Simulation summary

When a neutral vacant Ta site (next to 12 Co and 4 Ta) in TiTa3Co8 [P-4m2] (cell size N_atoms = 24) is calculated with r²SCAN+rVV10, the density of states within about 0.4 eV of the Fermi energy is 1.086 states/eV per atom, the spin polarisation near the Fermi level is -17.01 %, the net magnetic moment of the simulation cell (spin only) is 19.41 μB and the largest on-site spin moment is 1.510 μB.

We ran r²SCAN on a neutral Al antisite on the vanadium site in VRh6Al [P4/mmm] (cell size N_atoms = 32) and found that its density of states within about 0.4 eV of the Fermi energy is 0.800 states/eV per atom.